formula; space group; system; theory; result
In₄GaAs₂Sb₃; Cm, no. 8; -; DFT-PBE; "a-axis lattice constant 7.816 angstrom; b lattice parameter 4.514 angstrom; c-axis length 18.66 angstrom"
Li₄Au₂GaPb; R3m, no. 160; In_Pb, 1 in 4; DFT-PBE; "a-axis lattice constant 4.540 angstrom; c-axis length 22.70 angstrom; mean distance between the dopant and its 14 nearest neighbours 3.012 angstrom; volume change per atom -1.075 %"